First-principles data

We ran MVS on orthorhombic La4O4TeS in Cmmm, #65 (remark: doubtful) and found that its mean electron effective mass is 0.87 electron masses.
We ran PBEsol on tetragonal TiCs2IBr4Cl in I4mm, #107 (remark: doubtful) and found that its mean electron effective mass is 2.02 electron masses.
We ran N12 on rhombohedral NaGeP in R3m, #160 and found that its mean electron effective mass is 0.29 electron masses.
When orthorhombic BiAgFr2Br3Cl3 in Fmm2, #42 is calculated with optB88-vdW, the mean electron effective mass is 0.33 electron masses.
We ran EV93 on orthorhombic Sn2CaSrO6 in Amm2, #38 and found that its mean electron effective mass is 0.36 electron masses.
We ran HSE06 on rhombohedral Au6As2O6SeS in R3, #146 and found that its mean electron effective mass is 0.57 electron masses.
When orthorhombic Al2GaB2P5 in Imm2, #44 is calculated with PBEsol (remark: doubtful: the gap is so narrow that the bands may be inverted), the mean electron effective mass is 0.37 electron masses.
When hexagonal BaLiAs in P6_3/mmc, #194 is calculated with rMGGAC (remark: doubtful), the mean electron effective mass is 0.46 electron masses.
We ran HSE06 on tetragonal Zn2SnPbTe4 in I-4, #82 and found that its mean electron effective mass is 0.43 electron masses.
We ran HSE06 on tetragonal HfSr2Se4 in I4/mmm, #139 (remark: doubtful) and found that its mean electron effective mass is 0.23 electron masses.
When monoclinic MgBa2B2S6 in C2/m, #12 is calculated with r2SCAN, the mean electron effective mass is 0.71 electron masses.
When monoclinic InLaNa2Te4 in P2/m, #10 is calculated with r2SCAN, the mean electron effective mass is 0.44 electron masses.